With SevenNet-l3i5 (machine-learned potential), we obtain for LuNbO4 (Cmmm) an average volume per atom of 13.1 Å³ per atom. Calculations on ordered Mg0.5Zn0.5O (R-3m) (uniaxial strain ε = -2% along [1-100]) with rigid-ion Morse (force field) (remark: without LO-TO splitting) yield a highest-frequency Γ mode without LO–TO splitting of 714 cm⁻¹.